First-principles data

At the rev-vdW-DF2 on r2SCAN+rVV10 geometries level, the reaction Si-H + H2S → Si-SH + H2 of one molecule with one Si-H bond in a-SiC:H with 42 at.% H (modeled as Si40C44H60) (for one typical 1.48 Å Si–H bond, with the attacked Si bonded to 1 H, 1 C and 2 Si, and the leaving H to 1 Si) (remark: the same calculation in r2SCAN+rVV10 missed its lab check on reaction energies; the glass is a bond-switching model) shows a reaction energy E_rxn (w.r.t. the isolated molecule and bare glass, by-product outgassed, negative if downhill) of 0.32 eV.